First-principles data

carbon-depositing step CCN* → CN* + C* on the (211) face of rhodium; r2SCAN+rVV10//rev-vdW-DF2 (remark: the same calculation in rev-vdW-DF2 missed its lab check; the slab's lower magnetic state isn't used); activation barrier relative to the adsorbed reactant: 0.70 eV